The (0 1 0) face of monoclinic Hf2S3 (C2/m, monoclinic) (film 10.6 angstroms in thickness) was studied in MACE-MPA-0 (machine-learned potential), where its surface energy equals 0.53 J/m². The (001) surface of CsBH4 (F-43m) (3.6 Å film) was studied in HSE06, where its surface energy equals 0.09 J/m². Within LDA, the (100) surface of Cu7Al3 (C2/m) (6.4 Å film) (remark: doubtful: it includes the strain energy of another functional's geometry) is found to have a surface energy of 1.88 J/m². The (0001) face of rhombohedral V3N2 (R-3c, rhombohedral) (film 4.7 angstroms in thickness) was studied in r2SCAN, where its surface energy equals 2.86 J/m².